Task: estimate the LAK on r2SCAN geometries result for an O atom (bonded to 1 In, 1 Ga and 1 Zn; to 2 In, 1 Ga and 1 Zn without the defect; 3.72 Å from the defect) at an O vacancy (charge +2; the missing O was bonded to 1 In and 2 Ga; nearest metals Ga at 1.9 Å, Ga at 2.0 Å, In at 2.4 Å, Ga at 3.3 Å and Ga at 3.5 Å) in low-density non-crystalline InGaZnO4 (mass density 4.75 g/cm³) (remark: such values missed their lab check; a learned potential made the glass).
Answer: ¹⁷O quadrupolar coupling constant C_Q 3.90 MHz